| Compound | Symmetry | System | Theory | Remark | Result |
|---|---|---|---|---|---|
| Ru(0001) surface with a (2×2) overlayer of O in hcp hollows at 0.25 ML coverage | - | band of the Pt-C stretch of CH bonded to two C and Pt (mixed with the skeletal bend at CH bonded to two C and Pt; one mode per cell) at the reacting site after the step Pt(MeCp)Me3 → C9H15Pt* + H* (Pt(MeCp)Me3 dissociates at a C-H bond of the ring's methyl), 1.0 nm² cell | PBEsol | such values missed their lab check in r2SCAN+rVV10; the product may have lower forms | harmonic frequency ω 313 cm⁻¹ |
| monoclinic ZrO2 | P21/c | Hf on Zr's site next to Ti on Zr's site, charge -1, spin 1/2, about C1 symmetry, nucleus: Ti with 7 O at 2.03 to 2.34 Å, part of the defect and with the most spin | r²SCAN on HSE06 geometries | transition-metal guests' couplings missed their lab check; the orbital term is left out, and may be large; in a test radical the isotropic part was over 25% off the all-electron value | axial component of the ⁴⁷Ti hyperfine tensor, (A∥ − a_iso)/2 15.4 MHz |
| a shorted capacitor of polar (Pca21) Hf0.5Zr0.5O2 (001) between O-ended RuO2(100) electrodes | - | 8 cation planes thick, ordered alloy, rutile RuO2 strained to fit the film, abrupt single-domain model, polarization counted from cubic fluorite, with 1/2 O added and 1/2 H added for each outermost cation at its top interface, at the bottom electrode | RPBE on r²SCAN+rVV10 geometries | the same calculation in r2SCAN+rVV10 missed its lab check; sensitive to spin; includes any change in the interface's bonding | change in electron Schottky barrier height on polarization reversal (P away from minus toward the electrode) 1.39 eV |
| diamond cubic elemental silicon | Fd-3m | manganese on a lattice site (MnSi), charge +1, 2 unpaired electrons, no free-carrier scattering | HSE06 (partly with r²SCAN force constants) + T-matrix and Boltzmann transport | the same calculation in r2SCAN missed its lab check on dopants that give free carriers; leaves out scattering by the defect's spin or reorientation; rough, as it's largely extrapolated to long waves; from a small supercell, whose images affect the defect strongly | lattice thermal conductivity κL (300 K, 1e21 defects/cm³) 28.0 W/mK |
| bare monoclinic HfO2(-111) | - | O atom (bonded to O and 2 Hf of the surface) of adsorbed atomic O, coverage 0.76 per nm² | PBEsol ΔSCF on r²SCAN+rVV10 geometries | not checked against measurements; less sure, as electrons probably drifted into a level that the hole pulls down | oxygen 1s core-electron binding energy shift (ΔCEBE) from O bonded to 2 H in gaseous H2O -2.07 eV |
| Ag-for-Cu substitution at the Al-terminated θ-CuAl2(001)‖TiN(001) coincidence interface | - | one solute atom per 0.72 nm², matched at 1:4 surface cells, rotated by 0°, TiN strained by 0.3% and 0.3% | r²SCAN | not checked against measurements; an idealized interface, with no sites tried inside the TiN | EFS^seg, bulk CuAl2 substitutional site to CuAl2 fracture surface (negative if bound) -0.44 eV |
| gas-phase dissociation Ti(NH2)3(NMe2)⁺ → Ti(NH2)3 + NMe2⁺ (rearranged) | - | - | ωB97M-V//ωB97X-D3(BJ) | not checked against measurements; unsure, as CCSD(T) disagrees | D(0 K) 1.64 eV |
| Ge(100)-(2×1) fully covered by SH–Ge–Ge–H dimers, all oriented the same way within the row | - | etch step (*Ge)2(*GeH)Ge(SH) + HCl(g) → (*Ge)2(*GeH)GeCl + H2S(g) (HCl replacing SH), at the Ge that starts bonded to S at 2.27, Ge at 2.45, Ge at 2.46 and Ge at 2.51 Å, whose 2.27 Å bond breaks, 1.28 nm² cell | r²SCAN+rVV10 | - | Δμz per cell (TS − initial surface, z pointing out of the surface) 0.15 e Å; Hirshfeld charge on the reacting Ge atom at the transition state 0.11 e; Hirshfeld charge on the reacting S atom at the transition state 0.09 e; Hirshfeld charge on the reacting Cl atom at the transition state -0.25 e; Hirshfeld charge on the reacting H atom at the transition state 0.07 e; dipole moment change Δμz per cell (z pointing out of the surface, after minus before the step, any volatile product removed) -0.05 e Å |